Simulation summary

TaSeS2 (P21/m)
functional: r2SCAN
spectral width of the hyperbolic region: 1.37 eV
chroma √(a*² + b*²): 13
L* colour parameter: 69
redness (a*): -1
yellowness (b*): 13
minimum plasma frequency over polarization directions: 1.51 eV

ZrSi2-type LuGe2
functional: r²SCAN+rVV10
spectral width of the hyperbolic region: 0.00 eV
chroma √(a*² + b*²): 6
L* colour parameter: 78
redness (a*): 4
yellowness (b*): 5
minimum plasma frequency over polarization directions: 4.15 eV